Formula	System	Theory	Remark	²⁷Al quadrupolar coupling constant [MHz]	EFG asymmetry (V_xx − V_yy)/V_zz	Integrated spin magnetization in the atom's Voronoi volume [electrons]	PAW-sphere s spin population of the atom [electrons]	Spin-up minus spin-down p occupation in the atom's PAW sphere [electrons]	Atomic d spin population ρ_d (PAW sphere) [electrons]
alpha-Al2O3	pair made of a C atom occupying an Al lattice site and an Al-site vacancy, charge 0, spin 1, about C1 symmetry, nucleus: Al with 6 O at 1.84 to 1.98 Å, 1.87 Å from the atom with the most spin	HSE	the ground state is unsure	-2.83	0.46	-0.008	-0.003	-0.005	-0.001